Relaxed structures from a DFT study of CF adsorbed on Rh(100)

They can include metastable forms and reference structures, such as a clean host or a free molecule. Learned potentials proposed many of the starting structures, and made any amorphous part.

A slab (CFRh80), relaxed in rev-vdW-DF2 with the first 48 atoms held:
82
Lattice="10.7803 0 0 0 10.7803 0 0 0 22.5" pbc="T T F"
Rh 0 0 6
Rh 2.695 0 6
Rh 5.39 0 6
Rh 8.085 0 6
Rh 0 2.695 6
Rh 2.695 2.695 6
Rh 5.39 2.695 6
Rh 8.085 2.695 6
Rh 0 5.39 6
Rh 2.695 5.39 6
Rh 5.39 5.39 6
Rh 8.085 5.39 6
Rh 0 8.085 6
Rh 2.695 8.085 6
Rh 5.39 8.085 6
Rh 8.085 8.085 6
Rh 1.347 1.347 7.906
Rh 4.043 1.347 7.906
Rh 6.738 1.347 7.906
Rh 9.433 1.347 7.906
Rh 1.347 4.043 7.906
Rh 4.043 4.043 7.906
Rh 6.738 4.043 7.906
Rh 9.433 4.043 7.906
Rh 1.347 6.738 7.906
Rh 4.043 6.738 7.906
Rh 6.738 6.738 7.906
Rh 9.433 6.738 7.906
Rh 1.347 9.433 7.906
Rh 4.043 9.433 7.906
Rh 6.738 9.433 7.906
Rh 9.433 9.433 7.906
Rh 0 0 9.811
Rh 2.695 0 9.811
Rh 5.39 0 9.811
Rh 8.085 0 9.811
Rh 0 2.695 9.811
Rh 2.695 2.695 9.811
Rh 5.39 2.695 9.811
Rh 8.085 2.695 9.811
Rh 0 5.39 9.811
Rh 2.695 5.39 9.811
Rh 5.39 5.39 9.811
Rh 8.085 5.39 9.811
Rh 0 8.085 9.811
Rh 2.695 8.085 9.811
Rh 5.39 8.085 9.811
Rh 8.085 8.085 9.811
Rh 1.344 1.347 11.737
Rh 4.043 1.347 11.728
Rh 6.741 1.347 11.737
Rh 9.433 1.347 11.744
Rh 1.35 4.04 11.725
Rh 4.043 4.046 11.737
Rh 6.736 4.04 11.725
Rh 9.433 4.037 11.729
Rh 1.353 6.738 11.729
Rh 4.043 6.738 11.744
Rh 6.732 6.738 11.729
Rh 9.433 6.738 11.694
Rh 1.35 9.435 11.725
Rh 4.043 9.429 11.737
Rh 6.736 9.435 11.725
Rh 9.433 9.438 11.729
Rh 0.003 2.704 13.553
Rh 2.693 2.697 13.553
Rh 5.392 2.697 13.553
Rh 8.082 2.704 13.553
Rh 2.687 5.387 13.553
Rh 5.399 5.387 13.553
Rh 8.102 5.407 13.614
Rh 10.763 5.407 13.614
Rh 2.687 8.088 13.553
Rh 5.399 8.088 13.553
Rh 8.102 8.068 13.614
Rh 10.763 8.068 13.614
Rh 0.003 10.772 13.553
Rh 2.693 10.778 13.553
Rh 5.392 10.778 13.553
Rh 8.082 10.772 13.553
C 9.433 6.738 14.56
F 9.432 6.738 15.921

A slab (CFRh80), relaxed in rev-vdW-DF2 with the first 48 atoms held:
82
Lattice="10.7803 0 0 0 10.7803 0 0 0 22.5" pbc="T T F"
Rh 0 0 6
Rh 2.695 0 6
Rh 5.39 0 6
Rh 8.085 0 6
Rh 0 2.695 6
Rh 2.695 2.695 6
Rh 5.39 2.695 6
Rh 8.085 2.695 6
Rh 0 5.39 6
Rh 2.695 5.39 6
Rh 5.39 5.39 6
Rh 8.085 5.39 6
Rh 0 8.085 6
Rh 2.695 8.085 6
Rh 5.39 8.085 6
Rh 8.085 8.085 6
Rh 1.347 1.347 7.906
Rh 4.043 1.347 7.906
Rh 6.738 1.347 7.906
Rh 9.433 1.347 7.906
Rh 1.347 4.043 7.906
Rh 4.043 4.043 7.906
Rh 6.738 4.043 7.906
Rh 9.433 4.043 7.906
Rh 1.347 6.738 7.906
Rh 4.043 6.738 7.906
Rh 6.738 6.738 7.906
Rh 9.433 6.738 7.906
Rh 1.347 9.433 7.906
Rh 4.043 9.433 7.906
Rh 6.738 9.433 7.906
Rh 9.433 9.433 7.906
Rh 0 0 9.811
Rh 2.695 0 9.811
Rh 5.39 0 9.811
Rh 8.085 0 9.811
Rh 0 2.695 9.811
Rh 2.695 2.695 9.811
Rh 5.39 2.695 9.811
Rh 8.085 2.695 9.811
Rh 0 5.39 9.811
Rh 2.695 5.39 9.811
Rh 5.39 5.39 9.811
Rh 8.085 5.39 9.811
Rh 0 8.085 9.811
Rh 2.695 8.085 9.811
Rh 5.39 8.085 9.811
Rh 8.085 8.085 9.811
Rh 1.345 1.35 11.726
Rh 6.74 1.35 11.726
Rh 9.433 1.344 11.737
Rh 4.043 1.353 11.73
Rh 1.351 4.043 11.737
Rh 4.043 4.043 11.745
Rh 6.734 4.043 11.737
Rh 9.433 4.043 11.728
Rh 1.345 6.735 11.725
Rh 4.043 6.732 11.73
Rh 6.74 6.735 11.726
Rh 9.433 6.741 11.737
Rh 1.342 9.433 11.729
Rh 4.043 9.433 11.694
Rh 6.743 9.433 11.73
Rh 9.433 9.433 11.745
Rh 0.009 0.003 13.554
Rh 8.077 0.003 13.555
Rh 0.002 2.693 13.554
Rh 2.692 2.686 13.554
Rh 5.393 2.686 13.554
Rh 8.083 2.693 13.554
Rh 0.002 5.392 13.554
Rh 2.692 5.399 13.554
Rh 5.393 5.399 13.554
Rh 8.083 5.392 13.554
Rh 0.009 8.082 13.554
Rh 2.712 8.103 13.614
Rh 5.373 8.102 13.614
Rh 8.077 8.082 13.555
Rh 2.712 10.763 13.614
Rh 5.373 10.763 13.614
C 4.044 9.433 14.56
F 4.044 9.433 15.921
